Calculated properties

an isolated pair of neutral Mo and In atoms, lowest electronic state found, head-on collision, by centre-of-mass energy / scalar-relativistic PBE0 (remark: not checked against measurements) / classical turning point at 1 eV 2.190 Å / classical turning point at 3 eV 2.032 Å / classical turning point at 10 eV 1.774 Å / classical turning point at 30 eV 1.508 Å / classical turning point at 100 eV 1.201 Å / classical turning point at 300 eV 0.938 Å
Sn–Lu pair (neutral atoms, isolated), lowest electronic state found, head-on collision, by centre-of-mass energy / scalar-relativistic PBE0 (remark: not checked against measurements) / classical turning point at 1000 eV 0.731 Å / classical turning point at 3000 eV 0.538 Å
Ag–Pt pair (neutral atoms, isolated), lowest electronic state found, head-on collision, by centre-of-mass energy / scalar-relativistic LDA (remark: not checked against measurements) / classical turning point at 300 eV 0.981 Å / classical turning point at 1000 eV 0.743 Å / classical turning point at 3000 eV 0.547 Å
Si + Si system (two neutral atoms in free space), lowest electronic state found, head-on collision, by centre-of-mass energy / scalar-relativistic PBE0 (remark: not checked against measurements) / classical turning point at 1 eV 1.634 Å / classical turning point at 3 eV 1.552 Å / classical turning point at 10 eV 1.379 Å / classical turning point at 30 eV 1.138 Å / classical turning point at 100 eV 0.834 Å / classical turning point at 300 eV 0.606 Å
B–I pair (neutral atoms, isolated), lowest electronic state found, head-on collision, by centre-of-mass energy / scalar-relativistic MP2 (remark: not checked against measurements) / classical turning point at 1000 eV 0.4107 Å / classical turning point at 3000 eV 0.2577 Å
an isolated pair of neutral Mo and Lu atoms, lowest electronic state found, head-on collision, by centre-of-mass energy / scalar-relativistic CCSD(T) (remark: not checked against measurements; less sure, as one determinant describes the pair poorly) / classical turning point at 1 eV 1.878 Å / classical turning point at 3 eV 1.776 Å
an isolated pair of neutral Rb and Te atoms, lowest electronic state found, head-on collision, by centre-of-mass energy / scalar-relativistic r²SCAN (remark: not checked against measurements) / classical turning point at 1 eV 2.281 Å / classical turning point at 3 eV 2.139 Å / classical turning point at 10 eV 1.874 Å / classical turning point at 30 eV 1.571 Å / classical turning point at 100 eV 1.239 Å / classical turning point at 300 eV 0.951 Å
an isolated pair of neutral Ti and Ir atoms, lowest electronic state found, head-on collision, by centre-of-mass energy / scalar-relativistic CCSD(T) (remark: not checked against measurements) / classical turning point at 300 eV 0.846 Å / classical turning point at 1000 eV 0.632 Å / classical turning point at 3000 eV 0.452 Å
an isolated pair of neutral Ba and Hf atoms, lowest electronic state found, head-on collision, by centre-of-mass energy / scalar-relativistic ωB97M-V (remark: not checked against measurements) / classical turning point at 1000 eV 0.750 Å / classical turning point at 3000 eV 0.554 Å
Sr–Y pair (neutral atoms, isolated), lowest electronic state found, head-on collision, by centre-of-mass energy / scalar-relativistic PBE0 (remark: not checked against measurements) / classical turning point at 1 eV 2.531 Å / classical turning point at 3 eV 2.181 Å / classical turning point at 10 eV 1.820 Å / classical turning point at 30 eV 1.515 Å / classical turning point at 100 eV 1.188 Å / classical turning point at 300 eV 0.907 Å
Ge + Ge system (two neutral atoms in free space), lowest electronic state found, head-on collision, by centre-of-mass energy / scalar-relativistic PBE0 (remark: not checked against measurements) / classical turning point at 1000 eV 0.581 Å / classical turning point at 3000 eV 0.4046 Å
an isolated pair of neutral Cl and Ge atoms, lowest electronic state found, head-on collision, by centre-of-mass energy / scalar-relativistic PBE0 (remark: not checked against measurements) / classical turning point at 1000 eV 0.511 Å / classical turning point at 3000 eV 0.3382 Å